With DFT-r2SCAN, we obtain for an O vacancy in hexagonal La₂O₃ (O site type: 6 × La at mean 2.73 Å, spin polarization 0 μB at q = +2 and 1 μB at q = +1, metastable minimum used for q = +2) (remark: the host also self-traps holes; such values missed their lab check) a PL FWHM (0 K, hole capture, initial charge +1) of 0.39 eV.

Calculations on the reaction OH* + BuSH → SBu* + H2O (BuSH = butanethiol) on hydroxylated rutile SnO2(110), with 4.7 terminal OH and 4.7 bridging OH per nm² (1.29 nm² cell) with r2SCAN+rVV10 (remark: not checked against measurements; sensitive to the slab's thickness) yield a ΔE, separated reactants → adsorbed products of -0.72 eV, a reaction energy from the separated reactants to the separated products of -0.14 eV and a gaseous product desorption energy of 0.58 eV.

With rev-vdW-DF2, we obtain for SiMe2(NMe2)2 adsorbed on Mo(110), with half a layer of O in threefold hollows (2×1) (coverage 0.89 per nm², intact) (remark: not checked against measurements) a binding energy to the surface (negative if bound) of -0.90 eV.

With DFT-PBEsol, we obtain for F at the Mo/β-Si₃N₄ coincidence phase boundary, (110) plane of Mo against (0001) plane of β-Si₃N₄ (interfacial solute density of one atom per 1.05 nm², 15:2 surface cells in coincidence at 19.5°, Si₃N₄ side strained by 3.6% and 1.5%) (remark: the same calculation in r2SCAN missed its lab check; an idealized interface, with no sites tried inside the Si3N4; a lower, rearranged form isn't counted; the fracture surfaces are metastable; includes a transfer of charge that parted faces wouldn't have) a ΔW_sep per solute atom (Rice-Wang), solute on the Si₃N₄ fracture surface, negative for embrittlement of -2.12 eV.

Calculations on interstitial W in monoclinic HfO2 (space group P21/c) (charge +3, spin 1/2, about C1 symmetry, nucleus: O with 1 W at 2.05 Å and 3 Hf at 2.17 to 2.19 Å, 2.05 Å from the atom with the most spin) with PBEsol on HSE06 geometries (remark: the sign means little, as η is near 1) yield a ¹⁷O quadrupole coupling constant of 2.93 MHz.

With ωB97X-D3(BJ), we obtain for the reactant complex of the gas-phase oxidative addition Rh(C2H4)Cp + CH3OH → RhH(C2H4)(CH3O)Cp (singlet state) an oxygen–hydrogen distance for the bond that the reaction cleaves of 0.97 Å, a Mayer bond order of the O–H bond broken in the reaction of 0.95, a Rh–O distance (bond formed in the reaction) of 2.20 Å, a MBO of the Rh–O bond that forms in the reaction of 0.24, a Rh–H distance (bond formed in the reaction) of 2.64 Å and a MBO of the Rh–H bond that forms in the reaction of 0.00.

Calculations on the abstraction reaction MoO₂Cl₂ + CH₃ → MoO₂Cl + CH₃Cl in the gas phase with ωB97X-D3(BJ) yield an activation entropy at 298 K and 1 bar relative to the separated reactants on the doublet surface of -127.4 J/(mol K) and a vibrational zero-point component of Δ‡H on the doublet PES referenced to the separated reactants of 10.5 kJ/mol.

Calculations on the reaction O-SiHCl2* + NH2 → O-SiCl2* + NH3 (hydrogen abstraction by a radical; following O-H* + SiHCl3 → O-SiHCl2* + HCl; the grafted Si is bonded to one O of the surface) on α-cristobalite SiO₂(101) slab with 4.9 single Si–OH groups per square nanometer of surface (in-plane supercell area of 1.63 nm²) with r2SCAN+rVV10 yield a calculated thin-slab band gap with surface states for the starting surface of 6.71 eV, a calculated electronic gap of the thin slab model with its surface states in the TS structure of 2.72 eV and a calculated HOMO–LUMO gap of the thin slab after reaction (including surface states, any gaseous by-product removed) of 2.59 eV.